| compound | functional | result |
|---|---|---|
| threefold N beside Ge in ZrO2 at Δμ(O) = −2 eV | r²SCAN (Freysoldt) | structural relaxation energy associated with the first electron 1.39 eV; optical trap depth of the first electron 1.93 eV; U (correlation energy) -0.0682 eV |
| fourfold-coordinated vacancy adjacent to La in HfO2 at Δμ(O) = −4.1 eV | HSE06 | structural relaxation energy associated with the first electron 1.16 eV; optical trap depth of the first electron 3.33 eV |